Calculated properties

Within HSE06, interstitial Cu near the interface of SiO2 on Si3N4 (0.5 Å into the amorphous SiO2 from interface 2, bonded to 2 N + 2 O at charge +2, bonded to 1 N + 1 O + 2 Si at charge -1) (remark: one site in one model; this method missed its lab check) is found to have a Fermi contact coupling of 63Cu at the atom carrying the most spin, charge state +2 of -320.7 MHz.